DFT results

Crystal, Space group, Functional, Shear modulus [GPa], Young's modulus [GPa], Poisson ratio, Density [g/cm³], Hydrostatic bulk modulus [GPa], Universal anisotropy index
tetragonal YCoP, I41md, r2SCAN, 61.8, 159, 0.29, 5.91, 126, 0.05
monoclinic Er2Mo2C3, C2/m, r2SCAN, 88.7, 227, 0.28, 9.22, 171, 0.23
Nb6IrGa, Pm-3, r2SCAN, 92.7, 241, 0.30, 9.95, 203, 0.31
Ga2SnO4, Ama2, r2SCAN, 24.1, 63.8, 0.32, 5.12, 59.5, 3.6
Mn5Al8, I-43m, r2SCAN, 71.8, 175, 0.22, 4.41, 105, 0.01
Ca2AgAu3Al4, P-4m2, r2SCAN, 29.5, 79.5, 0.35, 7.31, 85.4, 0.20
rhombohedral SrPdCuGa, R3m, r2SCAN, 25.2, 66.6, 0.32, 6.28, 59.2, 1.6
YNiSn, Pnma, r2SCAN, 47.8, 123, 0.29, 7.28, 96.5, 0.39
monoclinic Fe3V(PO4)4, Pm, r2SCAN+U, 53.0, 124, 0.17, 3.59, 60.9, 0.30
orthorhombic La3Mg4Rh4, Immm, r2SCAN, 22.7, 61.9, 0.36, 6.47, 74.7, 0.73
orthorhombic Zn2NI, Pnma, r2SCAN, 24.7, 65.5, 0.33, 5.69, 62.3, 0.96
hexagonal BaAuIn, P-62m, r2SCAN, 13.0, 35.0, 0.35, 8.47, 33.8, 3.2